MACE-MPA-0+D3(BJ) (machine-learned potential) predicts that Ba substituting for Ti in cubic TiS2 (Fd-3m) (1 in 16) has a ΔE_sub of 1.73 eV.
r2SCAN meta-GGA gives orthorhombic Ti4Ru3Cu intermetallic (Fmmm, orthorhombic) an a-axis lattice constant of 6.139 Å, a lattice parameter b of 8.672 Å, a c-axis length of 17.36 Å, a mass density of 8.023 g/cm^3, a mean nearest-neighbour (NN) spacing of 2.653 Å and a mean nearest-neighbour (NN) distance of copper for a coordination number of 8 of 2.658 Å.
GGA-PBEsol predicts that Ge substituting for In (site 2 of 2) in In4GaAlN6 (R3) (1 in 8) has a computed widest gap in the density of states around E_F of 0.232 eV and a computed gap between the highest occupied and lowest unoccupied levels of 0.000 eV.
DFT-LDA predicts that orthorhombic K5H4F(100) surface (Immm, orthorhombic) (5.9 Å film) has a valence band maximum below the vacuum level of 3.65 eV.
HSE06 hybrid DFT gives the (100) surface plane of tetragonal CoPt3 intermetallic (I4/mmm, tetragonal) (3.8 Å film) a computed energy band gap of 0.00 eV.
GGA-PBEsol predicts that a neutral Ni-on-C antisite defect (Ni_C) in cubic nickel gold carbide (Ni3AuC) (Pm-3m, cubic) (35-atom cell, from the pure elements) has an energy of formation of 2.15 eV.
r2SCAN meta-GGA predicts that Ga substituting for In (Ga_In) in delafossite AgInO2 (1 in 7) has an a-axis lattice constant of 3.240 Å, a c-axis length of 18.90 Å, a ⟨d⟩ from the doped site to its 6 NNs of 2.020 Å and a relative change in mean atomic volume of -2.918 %.
HSEsol predicts that the (100) surface of Hf2Zr3Rh3 (Immm) (8.5 Å film) (remark: doubtful: it includes the strain energy of another functional's geometry) has a surface formation energy of 2.25 J/m2.